{"formula": "Cs2CuTaS4", "sg": "Fddd", "xc": "DFT-HSE06", "calculated band gap [eV]": 3.39}
{"formula": "ZrNi5", "sg": "P6/mmm", "xc": "DFT-r2SCAN", "density [g/cm³]": 8.52, "cohesive energy [eV/atom]": 5.10, "states at Fermi level [per eV per atom]": 0.801}
{"formula": "PbEuSe2", "sg": "R-3m", "xc": "r²SCAN+rVV10", "density [g/cm³]": 7.42, "energy above competing phases [meV/atom]": 23, "cohesive energy [eV/atom]": 4.21}
{"formula": "LiNi2Si", "sg": "Fm-3m", "xc": "DFT-r2SCAN", "volume [Å³/atom]": 10.3}
{"formula": "La2Al2Si", "sg": "Cmcm", "xc": "DFT-r2SCAN", "largest atomic moment [μB]": 0.18, "magnetisation [T]": 0.04, "size of the spin polarisation at Fermi level [%]": 31, "lead of parallel spins over the best other order [meV per magnetic atom]": 0.1}
{"formula": "Ba2TcO4", "sg": "Pbam", "xc": "DFT-HSE06", "calculated least direct gap [eV]": 2.68, "density [g/cm³]": 6.47, "energy above competing phases [meV/atom]": 217}
{"formula": "Fe3CrO6", "sg": "R3", "xc": "r²SCAN+U", "volume [Å³/atom]": 10.0}
{"formula": "DyPdPtIn", "sg": "P4/nmm", "xc": "DFT-PBE", "density [g/cm³]": 12.20, "energy above competing phases [meV/atom]": 28, "states at Fermi level [per eV per atom]": 0.47}
{"formula": "Ca6Pt3Ge", "sg": "P63mc", "xc": "DFT-PBE", "density [g/cm³]": 5.94, "energy above competing phases [meV/atom]": 84, "cohesive energy [eV/atom]": 3.90, "states at Fermi level [per eV per atom]": 0.45}
{"formula": "LuBiO", "sg": "P4/nmm", "xc": "DFT-HSE06", "net moment [μB/atom]": 0.00}
{"formula": "NaMnFeF6", "sg": "P321", "xc": "r²SCAN+U", "calculated least direct gap [eV]": 2.09}
{"formula": "WSbO5F", "sg": "Cc", "xc": "DFT-r2SCAN", "density [g/cm³]": 4.91, "energy above competing phases [meV/atom]": 10, "cohesive energy [eV/atom]": 5.21}